Q: What does r2SCAN give for dysprosium magnesium silicide (Dy$_2$MgSi$_2$) in P4/mbm (remark: 4f levels left out)?
A: The calculated band gap is 0.00 eV.

Q: What does r2SCAN give for brannerite-type CuV$_2$O$_6$ in C2/m?
A: The calculated band gap is 1.22 eV.